Calculated properties

GGA-PBEsol gives a (100) slab of Au₄Ag₃Sn₂ (C2/m, No. 12) (8.7 Å slab) a mean NN distance of 2.770 Å, a vertical distance between the film's topmost and bottommost nuclei of 7.189 Å and a min. internuclear distance of 2.723 Å. HSE06 hybrid DFT gives the (11-20) surface of ScInN2 (P3m1) (8.9 Å film) a computed direct band gap of 1.970 eV. HSE06 hybrid DFT predicts that the (001) surface of Cu2ZrS3 (C2/m) (12.8 Å film) has a mean NN distance of 2.324 Å, a vertical distance between the film's topmost and bottommost nuclei of 11.81 Å and a min. internuclear distance of 2.254 Å. PBEsol+DMFT predicts that Ni₃Cu₄ (I4/mmm, No. 139) has a largest persistent d-electron local moment in the paramagnet of 0.244 μB and a largest instantaneous d-shell magnetic moment of 1.002 μB. r²SCAN+SOC predicts that the point defect Br_Se in Cu₂CdSnS₂Se₂ (C2, No. 5) (1 out of 8) (remark: doubtful: it includes the strain energy of another functional's geometry) has an energy of substitution of 0.4 eV. r2SCAN meta-GGA gives a neutral Au-on-Ir antisite in ScIrAu2 (P4/mmm) (32-atom cell) an electronic density of states near the Fermi level (within about 0.4 eV) of 0.282 states/eV per atom. GGA-PBEsol predicts that the (100) surface of Sc3Ir2Cu (Cmmm) (4.6 Å film) has a specific surface energy of 1.6 J/m². GGA-PBEsol predicts that the point defect Pt_Cu in BeCu₂I₄ (I-42m, No. 121) (1 out of 10) has a net magnetic moment of the simulation cell (spin only) of 0.981 μB and a maximum local spin moment of 0.394 μB. GGA-PBEsol predicts that the neutral point defect Au_Pd in SrPd₃Au₂ (P6/mmm, No. 191) (36-atom simulation cell, with respect to the elemental phases) has an energy of formation of -0.2 eV. r2SCAN meta-GGA predicts that V2Ga3Si (Fdd2) has a computed band gap of 0.0 eV. PET-MAD-S 1.6 (machine-learned potential) gives Nb₂WSeS₅ (Cm, No. 8) (remark: doubtful: it includes the strain energy of another functional's geometry) a mixing energy relative to Nb₂WSe₆ and Nb₂WS₆ in the C2/m structure of 2.065 meV/atom. r2SCAN meta-GGA predicts that a neutral N vacancy in Ta4NbVN6 (P-6) (36-atom cell, from the pure elements) has an energy of formation of 3.4 eV. HSE06 hybrid DFT predicts that LiMgLa₂Rh₂Si₄ (C222, No. 21) has an electronic density of states near the Fermi level (within about 0.4 eV) of 0.479 states/eV per atom, a Hill-averaged shear modulus G_H of 54.91 GPa, a polycrystalline Young's modulus (Hill) of 140.8 GPa, a frequency of the highest optical mode at Γ in the computed cell of 466.9 cm^-1, a Poisson's ratio (Hill) of 0.282 and a longitudinal sound velocity v_l (polycrystalline) of 5.623 km s⁻¹. GGA-PBEsol gives a (11-20) slab of InAu₂Sb (P-6m2, No. 187) (8.6 Å slab) a specific surface energy of 0.8 J/m². GGA-PBEsol gives WCo₂Ni (I-4m2, No. 119) a C12 of 249.5 GPa, a C13 of 215.7 GPa, a C33 of 428.3 GPa, a C44 of 171.1 GPa, a maximum local spin moment of 0.589 μB and a Poisson's ratio (Hill) of 0.299. MACE-MPA-0 (machine-learned potential) predicts that the neutral point defect Bi_Ni in Ni₃In₂Bi (P-6m2, No. 187) (36-atom simulation cell, with respect to the elemental phases) has an energy of formation of 2.7 eV. MS-B86bl gives LaAg₂SnGe (I4mm, No. 107) (remark: doubtful: it includes the strain energy of another functional's geometry) a ΔE_f of -0.5 eV/atom. GGA-PBEsol predicts that the (100) surface of NpPd2Si2 (I4/mmm) (6.0 Å film) (remark: not the ground state) has a work function of 4.1 eV. DFT-LDA gives a (11-20) slab of MgCd₂STe₂ (P3m1, No. 156) (4.4 Å slab) a computed band gap of 2.5 eV. GGA-PBEsol predicts that Au substituting for Cu (next to 12 Cu) in AgCu4 (I4/mmm) (1 in 20) has an electronic density of states near the Fermi level (within about 0.4 eV) of 0.278 states/eV per atom. r²SCAN+rVV10 gives ordered Rb₀.₄Na₀.₆Br (C2/m, No. 12) a computed largest spacing between adjacent energy levels near the Fermi level of 4.536 eV and a computed electronic gap between occupied and empty levels of 4.536 eV. GGA-PBEsol predicts that YCuSi (P6₃/mmc, No. 194) has an electronic density of states near the Fermi level (within about 0.2 eV) of 0.435 states/eV per atom. rev-vdW-DF2 gives a two-dimensional (2D) nanosheet of SnPtSSe₃ (Cm, No. 8) (2 ML) (remark: doubtful) a VBM depth below vacuum of 5.8 eV. r2SCAN meta-GGA gives the neutral point defect Inᵢ in InCdTiCl₆ (P312, No. 149) (27 atoms per supercell) a net magnetic moment of the simulation cell (spin only) of 4 μB and a maximum local spin moment of 1.168 μB. HSE06 hybrid DFT predicts that the neutral point defect V_Ge (next to 2 Hf, 3 Pd and 4 Sc) in Sc₂HfPd₃Ge₃ (Amm2, No. 38) (36-atom simulation cell, with respect to the elemental phases) (remark: doubtful: it includes the strain energy of another functional's geometry) has an energy of formation of 3.0 eV. r²SCAN+rVV10 predicts that a (11-20) slab of SrLaTeSe (R3m, No. 160) (4.4 Å slab) has a specific surface energy of 0.8 J/m². HSE06 hybrid DFT gives the (100) surface of BeAs2 (P21/c) (8.4 Å film) a mean NN distance of 2.219 Å, a vertical distance between the film's topmost and bottommost nuclei of 6.995 Å and a min. internuclear distance of 2.217 Å. HSEsol gives the neutral point defect V_Sn (site 2 of 6) in ordered Sn₀.₆Ge₀.₃Si₀.₁ (Cm, No. 8) (30 atoms per supercell) an electronic density of states near the Fermi level (within about 0.4 eV) of 0.214 states/eV per atom. rev-vdW-DF2 predicts that the point defect Ge_Sn in antiperovskite Sr₃SnO (1 out of 7) (remark: doubtful: it includes the strain energy of another functional's geometry) has an energy of substitution of 0.4 eV. HSE06 hybrid DFT gives the point defect O_S (2-fold site) in PdGeS₂Se (C2/m, No. 12) (1 out of 12) a computed largest spacing between adjacent energy levels near the Fermi level of 2.084 eV and a computed electronic gap between occupied and empty levels of 2.084 eV. GGA-PBEsol predicts that ZrNbRuC (P-6m2, No. 187) has a bulk modulus K of 222 GPa. TM predicts that the point defect Lu_U in USi₃ (Pm-3m, No. 221) (1 out of 8) has an electronic density of states near the Fermi level (within about 0.4 eV) of 0.738 states/eV per atom.